First-principles data

crystal; case; theory; remark; result
Ge-Si bond oxidation in an aqueous medium with HO₂⁻ as the oxidant (SiGe represented by a GeH(SiH₃)(OH)-SiH₃ cluster); 3 further explicit waters, etchant at 1 mol/L, multistep oxidation; ωB97M-V/C-PCM//B3LYP-D4; "this method missed its lab check; the vibrations don't confirm a saddle"; free energy of the Si–O bond-forming transition state TS1 relative to the isolated reactants at 25 °C 24.4 kJ/mol
the aqueous cleavage of the Si-O bond of SiF3-OSiF3 (a cluster model of SiO2) by HF with H3O⁺; 3 further explicit waters, etchant at 1 mol/L, its parts already together, associative path; ωB97M-V/SMD//B3LYP-D4; "this method missed its lab check; in ωB97M-V/SMD it lies below a neighboring minimum, so is no barrier from that side"; "activation free energy ΔG‡ from the isolated reactants to TS1 at 25 °C (H transfer with formation of the Si-F bond) 27.5 kJ/mol; relative Gibbs energy of TS4 (Si-O bond breaking, 25 °C, separated reactants set to zero) 25.0 kJ/mol"
aqueous oxidation of the Si-Si bond of Si(OH)-Si across the dimer of a nine-atom cage cut from Si(100) and capped with H (a cluster model of silicon) by peracetic acid; 3 further explicit waters, etchant at 1 mol/L, multistep oxidation; PBE0-D3(BJ)/SMD//B3LYP-D4; "this method missed its lab check; in ωB97M-V/SMD it lies below a neighboring minimum, so is no barrier from that side"; activation free energy ΔG‡ from the isolated reactants to TS1 at 25 °C (H transfer with formation of the Si-O bond) 71.5 kJ/mol
aqueous cleavage of the Hf-N bond of Hf(NH2)3-NHHf(NH2)3 (a cluster model of a nitrogen-rich nitride of Hf) by HCl; 3 further explicit waters, etchant at 1 mol/L, its parts already together, a path on which the metal first binds the new group; LC-ωPBE-D3(BJ)/SMD//B3LYP-D4; "this method missed its lab check; the vibrations don't confirm a saddle; includes the metal's uptake of water; the metal may hold too few waters; forms with a further bridge, which can be much lower, were left out"; free energy of the Hf–Cl bond-forming transition state TS1 relative to the isolated reactants at 25 °C -434.6 kJ/mol
the aqueous cleavage of the Sn-O bond of Sn(OH)3-OSn(OH)3 (a cluster model of SnO2) by HF; no further explicit waters, etchant at 1 mol/L, a path on which the metal first binds the new group; LC-ωPBE-D3(BJ)/SMD//B3LYP-D4; "this method missed its lab check; in ωB97M-V/SMD it lies below a neighboring minimum, so is no barrier from that side; includes the metal's uptake of water; the metal may hold too few waters; forms with a further bridge, which can be much lower, were left out"; activation free energy ΔG‡ from the isolated reactants to TS1 at 25 °C (H transfer with formation of the Sn-F bond) -1.5 kJ/mol
reaction of HF₂⁻ with Ge(GeH₃)F₂-H (a germanium cluster model) in water that breaks the Ge–H bond; 3 further explicit waters, etchant at 1 mol/L, associative path; ωB97M-V/C-PCM//B3LYP-D4; "this method missed its lab check; no saddle was found, so a constrained structure stands in for it"; free energy of the Ge–F bond-forming transition state TS1 relative to the isolated reactants at 25 °C 32.1 kJ/mol
aqueous Si-Ge scission with OH⁻ as the etching species (SiF₃-GeH₃ cluster for SiGe); 3 further explicit waters, etchant at 1 mol/L, associative path; ωB97M-V/SMD//B3LYP-D4; "this method missed its lab check; no saddle was found, so a constrained structure stands in for it"; "free energy of the Si–O bond-forming transition state TS1 relative to the isolated reactants at 25 °C 42.0 kJ/mol; Gibbs energy of the Si–O bond-forming transition state TS4 referenced to infinitely separated reactants at 25 °C -31.0 kJ/mol"
H₃O⁺-mediated Si–C bond hydrolysis in SiF₃–CH₃ (low-k SiCOH cluster model) in aqueous solution; 1 further explicit water, etchant at 1 mol/L, associative path; PBE0-D3(BJ)/SMD//B3LYP-D4; "this method missed its lab check; no saddle was found, so a constrained structure stands in for it; in ωB97M-V/SMD it lies below a neighboring minimum, so is no barrier from that side; with so few waters the separated reactants lie too high, so the etchant seems too reactive"; free energy of the Si–O bond-forming transition state TS1 relative to the isolated reactants at 25 °C 80.9 kJ/mol
aqueous oxidation of the Si-Si bond of SiF-Si at a corner of a ten-atom cage cut from silicon and capped with H, as on a (111) face (a cluster model of silicon) by H2O2; 3 further explicit waters, etchant at 1 mol/L, multistep oxidation; r2SCAN-D4/SMD//B3LYP-D4; "this method missed its lab check; in ωB97M-V/SMD it lies below a neighboring minimum, so is no barrier from that side"; activation free energy ΔG‡ from the isolated reactants to TS1 at 25 °C (H transfer with formation of the Si-O bond) 52.4 kJ/mol
aqueous Ge-Si scission with NH₂O⁻ as the etching species (GeH₂(SiH₃)-SiH₃ cluster for SiGe); 3 further explicit waters, etchant at 1 mol/L, direct path with no adduct; LC-ωPBE-D3(BJ)/SMD//B3LYP-D4; "this method missed its lab check; no saddle was found, so a constrained structure stands in for it"; G(TS1) − G(separated reactants) for Ge-O formation and Ge-Si cleavage at 25 °C 123.0 kJ/mol
the aqueous oxidation of the Si-H bond of Si(OH)3-H by peracetic acid; 3 further explicit waters, etchant at 1 mol/L, multistep oxidation; PBE0-D3(BJ)/SMD//B3LYP-D4; "this method missed its lab check; in ωB97M-V/SMD it lies below a neighboring minimum, so is no barrier from that side"; activation free energy ΔG‡ from the isolated reactants to TS1 at 25 °C (H transfer with formation of the Si-O bond) 62.4 kJ/mol
Si–H bond scission by HF(aq) in the Si(GeH₃)F₂–H cluster model of SiGe; 3 further explicit waters, etchant at 1 mol/L, associative path; ωB97M-V/C-PCM//B3LYP-D4; "this method missed its lab check; in ωB97M-V/SMD it lies below a neighboring minimum, so is no barrier from that side"; activation free energy ΔG‡ from the isolated reactants to TS1 at 25 °C (H transfer with formation of the Si-F bond) 31.2 kJ/mol
oxidation of the Si–Si bond in the silicon cluster model Si(SiH₃)F₂-SiH₃ by HO₂⁻ in aqueous solution; 3 further explicit waters, etchant at 1 mol/L, multistep oxidation; ωB97M-V/SMD//B3LYP-D4; "this method missed its lab check; no saddle was found, so a constrained structure stands in for it"; free energy of the Si–O bond-forming transition state TS1 relative to the isolated reactants at 25 °C 18.2 kJ/mol
breaking of the Ge-Si bond in a cluster model of SiGe, GeH(GeH₃)₂-SiH₃, on reaction with F⁻ in the aqueous phase; 3 further explicit waters, etchant at 1 mol/L, direct path with no adduct; PBE0-D3(BJ)/SMD//B3LYP-D4; "this method missed its lab check; no saddle was found, so a constrained structure stands in for it"; "G(TS1) − G(separated reactants) for Ge-F formation and Ge-Si cleavage at 25 °C 178.6 kJ/mol; Gibbs energy at 25 °C of the second transition state, where the germanium–oxygen bond forms, referenced to infinitely separated reactants 181.1 kJ/mol"
Si(NH₂)F₂-NHSiH₃ + H₃PO₄ reaction in water (Si–N bond breaking, silicon nitride cluster model); 3 further explicit waters, etchant at 1 mol/L, associative path; ωB97M-V/C-PCM//B3LYP-D4; "this method missed its lab check; the vibrations don't confirm a saddle"; free energy of the Si–O bond-forming transition state TS1 relative to the isolated reactants at 25 °C 36.6 kJ/mol
aqueous Ge-Si scission with HF as the etching species (Ge(SiH₃)(OH)₂-SiH₃ cluster for SiGe); 3 further explicit waters, etchant at 1 mol/L, associative path; ωB97M-V/C-PCM//B3LYP-D4; "this method missed its lab check; in ωB97M-V/SMD it lies below a neighboring minimum, so is no barrier from that side"; "ΔG_TS1 vs. isolated reactants (Ge–F bond making plus 2 H transfers, T = 25 °C) 48.0 kJ/mol; free energy at 25 °C of the third activated complex (2 hydrogen transfers) with the separated reactants taken as zero 143.6 kJ/mol"
splitting of the germanium–hydrogen bond of Ge(SiH₃)F₂–H (a cluster mimicking SiGe) by the HF₂⁻ anion in water; 3 further explicit waters, etchant at 1 mol/L, associative path; LC-ωPBE-D3(BJ)/SMD//B3LYP-D4; "this method missed its lab check; no saddle was found, so a constrained structure stands in for it"; free energy of the Ge–F bond-forming transition state TS1 relative to the isolated reactants at 25 °C 16.6 kJ/mol
breaking of the Si-O bond in a cluster model of SiO₂, SiF₃-OSi(OSiH₃)₃, on reaction with F⁻ in the aqueous phase; 3 further explicit waters, etchant at 1 mol/L, associative path; PBE0-D3(BJ)/SMD//B3LYP-D4; "this method missed its lab check; no saddle was found, so a constrained structure stands in for it"; free energy of the Si–F bond-forming transition state TS1 relative to the isolated reactants at 25 °C 35.4 kJ/mol
aqueous oxidation of the Si-H bond of Si(OSiH3)3-H (a cluster model of silicon's native oxide) by HOCl; 3 further explicit waters, etchant at 1 mol/L, multistep oxidation; r2SCAN-D4/SMD//B3LYP-D4; "this method missed its lab check; in ωB97M-V/SMD it lies below a neighboring minimum, so is no barrier from that side"; activation free energy ΔG‡ from the isolated reactants to TS1 at 25 °C (H transfer with formation of the Si-O bond) 57.0 kJ/mol
H₂O₂ oxidation of the Si–H bond of the Si model cluster Si(SiH₃)(OH)₂–H in water; 3 further explicit waters, etchant at 1 mol/L, multistep oxidation; r2SCAN-D4/SMD//B3LYP-D4; "this method missed its lab check; in ωB97M-V/SMD it lies below a neighboring minimum, so is no barrier from that side"; activation free energy ΔG‡ from the isolated reactants to TS1 at 25 °C (H transfer with formation of the Si-O bond) 48.1 kJ/mol
aqueous cleavage of the Ge-O bond of GeH2(GeH3)-OH (a cluster model of germanium) by HF2⁻; 3 further explicit waters, etchant at 1 mol/L, associative path; PBE0-D3(BJ)/SMD//B3LYP-D4; "this method missed its lab check; no saddle was found, so a constrained structure stands in for it"; "activation free energy ΔG‡ from the isolated reactants to TS1 at 25 °C (H transfer with formation of the Ge-F bond) 57.6 kJ/mol; ΔG‡(TS2) with respect to the separated reactants for Ge–O bond scission at 25 °C 35.8 kJ/mol"
aqueous-phase rupture of the Si–Ge linkage in SiH₂(GeH₃)-GeH₃, a cluster mimicking SiGe, by OH⁻ in the presence of N(CH₃)₄⁺; 3 further explicit waters, etchant at 1 mol/L, its parts already together, associative path; LC-ωPBE-D3(BJ)/SMD//B3LYP-D4; "this method missed its lab check; a structure keeps a stray imaginary mode; the vibrations don't confirm a saddle"; free energy of the Si–O bond-forming transition state TS1 relative to the isolated reactants at 25 °C 51.8 kJ/mol
scission of the Si-N bond of SiF₃-NHSiH₃ (a Si3N4 model cluster) by HF₂⁻ in aqueous solution; 3 further explicit waters, etchant at 1 mol/L, associative path; ωB97M-V/C-PCM//B3LYP-D4; "this method missed its lab check; the vibrations don't confirm a saddle"; free energy of the Si–F bond-forming transition state TS1 relative to the isolated reactants at 25 °C 30.1 kJ/mol
aqueous cleavage of the Si-N bond of Si(NH2)2-NH in the ring Si(NH2)2NH(SiH2NH)2 (a cluster model of silicon nitride) by F⁻; 3 further explicit waters, etchant at 1 mol/L, associative path; r2SCAN-D4/SMD//B3LYP-D4; "this method missed its lab check; in ωB97M-V/SMD it lies below a neighboring minimum, so is no barrier from that side"; free energy of the Si–F bond-forming transition state TS1 relative to the isolated reactants at 25 °C 45.5 kJ/mol